{"compound": "CdMg2O3", "space_group": "#156", "method": "TM", "volume [Å³/atom]": 13.3}